With r2SCAN on r2SCAN+rVV10 geometries, we obtain for a surface Rh atom (bonded to 9 Rh, and to P of the adsorbate; 0.1 Å above the adsorbate-free surface's top heavy atom) beside reacted PH3 (split into HP (on Rh) and 2 × H (on Rh)) on clean (111) surface of rhodium (coverage = 1.01/nm2) (remark: other products may be lower) a ground-state QTAIM charge of Rh of -0.11 e and a Bader charge on core-ionised Rh, counting the hole's positive charge of -0.22 e.